DFT results

Q: What does r2SCAN+rVV10 give for Tl2Ag2HfTe4 (#21)?
A: The crystal density is 7.54 g cm⁻³, the decomposition energy (negative if stable) is 48 meV atom⁻¹ and the cohesive energy of the solid is 3.53 eV atom⁻¹.

Task: estimate the r2SCAN result for Mn2Rh2Pd2InSn (#166).
Answer: crystal density 10.05 g cm⁻³, cohesive energy of the solid 4.44 eV atom⁻¹ and Fermi-level density of states 0.393 per eV per atom

Task: estimate the r2SCAN result for LuTl2 (#65).
Answer: crystal density 12.61 g cm⁻³, decomposition energy (negative if stable) -10 meV atom⁻¹, cohesive energy of the solid 3.07 eV atom⁻¹ and Fermi-level density of states 0.46 per eV per atom

Task: estimate the r2SCAN result for SrBiF7 (#4).
Answer: crystal density 4.60 g cm⁻³, decomposition energy (negative if stable) -49 meV atom⁻¹ and cohesive energy of the solid 3.89 eV atom⁻¹